[LDA] HfTa2C2 [Immm], neutral C interstitial, 35-atom cell, from the pure elements (remark: doubtful: it includes the strain energy of another functional's geometry): energy of formation = -1.66 eV
[optPBE-vdW] Ga2ZnBa8 [No. 2], neutral interstitial hydrogen atom, relative to the pure elements, supercell of 33 atoms (remark: doubtful: it includes the strain energy of another functional's geometry): energy of formation = -0.75 eV
[r²SCAN] GaRuZrSc [No. 99], neutral interstitial oxygen atom, relative to the pure elements, supercell of 32 atoms: energy of formation = -3.37 eV
[PET-MAD-S 1.6 (machine-learned potential)] SnGe9Si2 [No. 115], neutral germanium antisite on the tin site, relative to the pure elements, supercell of 48 atoms: energy of formation = -0.19 eV
[HSE06] MnMgO2 [No. 12], neutral interstitial lithium atom, relative to the pure elements, supercell of 32 atoms (remark: doubtful: it includes the strain energy of another functional's geometry): energy of formation = 4.01 eV
[PET-OMat-S (machine-learned potential)] LaMnFeSi2 [I-4m2], neutral Fe-on-Si antisite, 25-atom cell, from the pure elements: energy of formation = 2.20 eV
[SevenNet-l3i5 (machine-learned potential)] AuPd2Si4 [No. 166], neutral palladium vacancy, relative to the pure elements, supercell of 28 atoms: energy of formation = 1.36 eV
[r²SCAN] Ba4SrAu2O8 [I4/mmm], neutral Sr-on-Ba antisite, 30-atom cell, from the pure elements: energy of formation = -0.23 eV
[r²SCAN] CoZrHfSi2 [No. 12], neutral interstitial carbon atom, relative to the pure elements, supercell of 30 atoms: energy of formation = 0.93 eV
[PBEsol] Al3GaIn2Sb6 [No. 156], neutral gallium self-interstitial, relative to the pure elements, supercell of 36 atoms (remark: doubtful): energy of formation = 1.39 eV
[PBEsol] RuW3Ta4 [No. 47], neutral interstitial nitrogen atom, relative to the pure elements, supercell of 32 atoms: energy of formation = -0.67 eV
[HSE06] SrTe2 [Pnma], neutral Te vacancy (8-fold site), 24-atom cell, Sr-rich (remark: doubtful: it includes the strain energy of another functional's geometry): energy of formation = -1.33 eV